Computed values

At the DFT-HSE06 level, Hf8Zr2C7N [P1] (close pair) (remark: doubtful: it includes the strain energy of another functional's geometry) shows a defect pairing energy (negative when pairing is favourable) of 0.067 eV.
At the MACE-MPA-0 (machine-learned potential) level, Mo4TaTi2W2 [C2/m, no. 12] shows an average volume per atom of 16 Å3/atom.
At the DFT-HSE06 level, the (11-20) facet of Ca4MgTe5 [R-3m, no. 166] (6.6 Å slab) shows a calculated minimum direct energy gap of 1.588 eV.
At the DFT-HSE06 level, the (010) facet of distrontium cerate [Pbam, no. 55] (5.1 Å slab) shows an E_vac − E_VBM of 5.0 eV.